Calculated properties

InGa2AlAs4 (space group I-42m); GGA-PBEsol; formation enthalpy -0.30 eV per atom
Pt2CuAg5 (space group I4/mmm); GGA-PBEsol; K$_{0}$ 159 GPa
MgLa2N2 (space group Fmmm); PET-OMAD-S (machine-learned potential); cell volume per atom 19.3 Å³ per atom
Al$_{3}$Ga$_{2}$PAs$_{4}$ (space group Imm2); N12 (remark: without LO-TO splitting); top zone-centre optical mode 421 cm⁻¹